crystal & symmetry & method & result & measured \\
\hline
LuScS$_2$F$_2$ & Imma & HSE & calculated density 6.104 g/cm³; average nearest-neighbor distance ⟨d$_{NN}$⟩ 2.477 Å; a-axis lattice constant 5.118 Å; b 5.125 Å; lattice constant c 13.36 Å; average nearest-neighbor distance around Sc (CN = 4) 2.366 Å & - \\
Li$_2$AgAl$_3$Te$_6$ & P31m & HSE & calculated density 5.046 g/cm³; average nearest-neighbor distance ⟨d$_{NN}$⟩ 2.762 Å; a-axis lattice constant 7.016 Å; lattice constant c 7.475 Å; average nearest-neighbor distance around Ag (CN = 4) 2.845 Å; average nearest-neighbor distance around Li (CN = 4) 2.819 Å & - \\
YAgTe$_2$ & P2$_1$2$_1$2$_1$ & r²SCAN & calculated density 6.243 g/cm³; average nearest-neighbor distance ⟨d$_{NN}$⟩ 2.909 Å; a-axis lattice constant 4.584 Å; b 7.155 Å; lattice constant c 14.66 Å; mean bond length between the Te site and its 5 nearest neighbours 3.005 Å & YAgTe2 (trigonal, CuScS2 type, P3m1): density 6.6 g/cm³ (X-ray) \\
Mo2SbP & Pmn21 & r²SCAN & calculated density 8.402 g/cm³; average nearest-neighbor distance ⟨d$_{NN}$⟩ 2.526 Å; a-axis lattice constant 3.376 Å; b 6.211 Å; lattice constant c 6.497 Å; mean bond length between the Sb site and its 8 nearest neighbours 2.837 Å & - \\